First-principles data

- Si5CGe4 (Cm): DFT-r2SCAN density of electronic states g(E) within roughly 0.4 eV on either side of the Fermi level 0.043 states/eV per atom
- Mg2IrSi2 (P4/mbm), neutral Ir self-interstitial, 40-atom host supercell: DFT-r2SCAN density of electronic states g(E) within roughly 0.4 eV on either side of the Fermi level 0.195 states/eV per atom
- Mg4NiCu2 (R-3m): DFT-HSE06 density of electronic states g(E) within roughly 0.4 eV on either side of the Fermi level 0.314 states/eV per atom
- Hf2ZrTaS8 (P2/m), Nb incorporated on the Hf sublattice (site 1 of 2), site fraction 1/4: rev-vdW-DF2 density of electronic states g(E) within roughly 0.4 eV on either side of the Fermi level 0.372 states/eV per atom
- Y10In3Te3 (P-62m), Se incorporated on the Te sublattice, site fraction 1/6: DFT-PBEsol density of electronic states g(E) within roughly 0.4 eV on either side of the Fermi level 0.798 states/eV per atom
- Sn3Ge7Si2 (C2), neutral Sn vacancy (next to 2 Ge and 2 Sn), 36-atom cell: DFT-PBEsol density of electronic states g(E) within roughly 0.4 eV on either side of the Fermi level 0.208 states/eV per atom
- Sn3GeSi10 (Cm), neutral H interstitial, 42-atom host supercell: DFT-PBEsol density of electronic states g(E) within roughly 0.4 eV on either side of the Fermi level 0.090 states/eV per atom
- CaMn4Al8 (Immm), neutral Ca-on-Al antisite (12-fold site), 26-atom host supercell: mTASK density of electronic states g(E) within roughly 0.4 eV on either side of the Fermi level 0.448 states/eV per atom, spin polarization near EF -43.84 %, total spin moment per cell 24.57 μ_B, maximum local spin moment 3.351 μ_B
- YNiAl5 (P4/mmm), Hf incorporated on the Y sublattice, site fraction 1/4: DFT-r2SCAN density of electronic states g(E) within roughly 0.4 eV on either side of the Fermi level 0.297 states/eV per atom
- VMo3 (Fm-3m), Nb substituting for V, 1 in 8: HISS density of electronic states g(E) within roughly 0.4 eV on either side of the Fermi level 0.388 states/eV per atom
- ZrNbB2 (C2), C substituting for B (9-fold site), 1 in 14: r²SCAN+SOC density of electronic states g(E) within roughly 0.4 eV on either side of the Fermi level 0.331 states/eV per atom
- Ti4Ru2Fe4Ir2ZnGa3 (Fmm2): DFT-r2SCAN density of electronic states g(E) within roughly 0.4 eV on either side of the Fermi level 0.516 states/eV per atom, spin polarization near EF -45.62 %, maximum local spin moment 2.104 μ_B